4H-SiC (P63mc), magnesium on the silicon site, 4H polytype, charge -1, nearly C3v symmetry, local vibrational mode: the highest of 4, mostly of atoms other than the defect's Mg, in a phonon gap / DFT-r2SCAN (remark: its lab check passed, but had no case like this) / Δω_harm (²⁴Mg → ²⁶Mg at the defect Mg) -1.3 cm-1 / ¹²C→¹³C isotope shift of the harmonic frequency for one C atom 2.08 Å from the defect's Mg -16.5 cm-1
AlN, gallium–hydrogen complex (Ga(Al)–H(i)), charge -1, Cs symmetry, local vibrational mode: the 2nd highest of 3 / DFT-r2SCAN / Δω_harm (H→D at the defect) -477.8 cm-1 / ratio of harmonic wavenumbers before and after replacing the H atom in the defect with deuterium 1.391
cubic Y2O3 (Ia-3), silicon–oxygen complex (Si(Y)–O(i)), charge -1, C1 symmetry, local vibrational mode: the 2nd highest of 5 found about its light atoms / DFT-r2SCAN (remark: its lab check passed, but had no case like this) / harmonic vibrational frequency shift on substituting ³⁰Si for the defect's ²⁸Si -12.6 cm-1
GaN, boron–nitrogen complex (B(Ga)–N(i)), charge 0, Cs symmetry, local vibrational mode: the 7th highest of 10, in a phonon gap / DFT-r2SCAN (remark: its lab check passed, but had no case like this) / harmonic ¹⁴N → ¹⁵N isotope shift for the defect N atom -4.2 cm-1 / ¹¹B→¹⁰B isotope shift of the harmonic frequency for the defect's B atom 1.7 cm-1
HfZrO4 (Pc), hydrogen–hydrogen complex (H(i)–H(i)), polar orthorhombic phase, Hf and Zr in alternate (001) planes, charge -2, C1 symmetry, local vibrational mode: the highest of 6 / DFT-r2SCAN / harmonic isotopic wavenumber shift for H → D substitution at both H sites of the defect -477.5 cm-1 / harmonic isotopic frequency ratio ω_H/ωD (D substituted at both H sites of the defect) 1.400
ZnO, silicon–vacancy complex (Si(Zn)–V(Zn)), charge 0, C1 symmetry, local vibrational mode: the highest of 5 found about its light atoms, mainly a stretch of O-Si / DFT-r2SCAN (remark: its lab check passed, but had no case like this; further local modes may be missing) / harmonic vibrational frequency shift on substituting ³⁰Si for the defect's ²⁸Si -12.6 cm-1 / change in harmonic vibrational frequency on ¹⁸O labelling of one ¹⁶O lying 1.62 Å from the Si of the defect -28.5 cm-1
A-La2O3, silicon–vacancy complex (Si(La)–V(O)), charge +2, at a 6-fold site of O, C1 but nearly Cs symmetry, local vibrational mode: the 4th highest of 4 / DFT-r2SCAN (remark: its lab check passed, but had no case like this) / harmonic vibrational frequency shift on substituting ³⁰Si for the defect's ²⁸Si -9.2 cm-1
monoclinic ZrO2, germanium–silicon complex (Ge(Zr)–Si(Zr)), charge 0, C1 symmetry, local vibrational mode: the highest of 2, mainly a stretch of O-Si / DFT-r2SCAN (remark: its lab check passed, but had no case like this) / harmonic vibrational frequency shift on substituting ³⁰Si for the defect's ²⁸Si -5.9 cm-1 / change in harmonic vibrational frequency on ¹⁸O labelling of one ¹⁶O lying 1.64 Å from the Si of the defect -36.2 cm-1